DFT (r2SCAN) run on ZnIn2Se2S2 (C2) finished: refractive index for light polarized at θ = 1° from z and φ = 180° from x = 2.483, refractive index for polarisation parallel to the b-axis = 2.483, refractive index na (E ∥ a) = 2.529
DFT (r2SCAN) run on BaHgS₂ (Pmc2₁) finished: refractive index na (E ∥ a) = 2.453, refractive index for polarisation parallel to the b-axis = 2.475, nc = 2.493
DFT (r2SCAN) run on AgBiSeS (P6₃mc) finished: n (E ⊥ c) = 3.805, nc = 3.051
DFT (r2SCAN) run on SrO₃ (Aea2) finished: refractive index na (E ∥ a) = 1.686, refractive index for polarisation parallel to the b-axis = 1.730, nc = 1.654
DFT (r2SCAN) run on lead zirconate (Cm) finished: refractive index for light polarized at θ = 54° from z and φ = 180° from x = 2.313, refractive index for light polarized at θ = 36° from z and φ = 0° from x = 2.358, refractive index for polarisation parallel to the b-axis = 2.372; vs observed: PbZrO3 (Pbam): refractive index 2.2 (at 589 nm, greatest principal value)
DFT (r2SCAN) run on AgHg₂BS₄ (Pmn2₁) finished: refractive index na (E ∥ a) = 2.783, refractive index for polarisation parallel to the b-axis = 2.795, nc = 2.929
DFT (r2SCAN) run on Sr3CaSn4O12 (Pm) finished: refractive index for polarisation parallel to the b-axis = 1.991, refractive index for light polarized at θ = 12° from z and φ = 180° from x = 1.994, refractive index for light polarized at θ = 78° from z and φ = 0° from x = 1.999
r²SCAN and r²SCAN+rVV10 run on CaAu2F12 (P-4m2) finished: n (E ⊥ c) = 1.599, nc = 1.594
DFT (r2SCAN) run on BiAlSe₃ (Ama2) finished: refractive index na (E ∥ a) = 2.944, refractive index for polarisation parallel to the b-axis = 2.447, nc = 2.831
DFT (r2SCAN) run on Ca₂InAlO₅ (Cmc2₁) finished: refractive index na (E ∥ a) = 1.924, refractive index for polarisation parallel to the b-axis = 1.909, nc = 1.868
r²SCAN and r²SCAN+rVV10 run on C2H12N6O8S2Zn (I-42d) finished: n (E ⊥ c) = 1.533, nc = 1.537
DFT (r2SCAN) run on Sr₂C₃ (Fdd2) finished: refractive index na (E ∥ a) = 2.731, refractive index for polarisation parallel to the b-axis = 2.446, nc = 2.215